Simulation summary

crystal, case, functional, remark, result
amorphous SiO2 with 4.1 OH per nm², "hexafluoroacetylacetone (enol) adsorbed, 1.45 nm² cell, gas at 10 Pa", transition-state theory on optB88-vdW//r²SCAN+rVV10, not checked against measurements; one patch of a glass that a learned potential made; the slab has a lower form, "log10 θeq of the intact molecule at 250 °C, neglecting reactions -4.8"
non-crystalline sp² BN, "reaction B-N + NH3 → B-NH2 + H-N of one molecule with one B-N bond, one site picked for a low TS (d(B–N) = 1.48 Å, CN(attacked B) = 3 N, CN(leaving N) = 3 B, ∠B–N–B = 102° and 143° to the bond), product", r²SCAN+rVV10, the glass is a bond-switching model; other bonds change too, B(attacked)–N(leaving) distance 3.46 Å; B–N distance (attacked atom to the molecule's N) 1.40 Å; interatomic distance between the reacting molecule's N and the migrating H 3.38 Å; distance of the transferred hydrogen atom from the leaving nitrogen atom 1.02 Å